Q: What does PBE+D3(BJ) give for the (10-10) surface of wurtzite AlN (space group P63mc) (10.8 Å film) (remark: doubtful: it includes the strain energy of another functional's geometry)?
A: The E_surf is 2.6 J m⁻².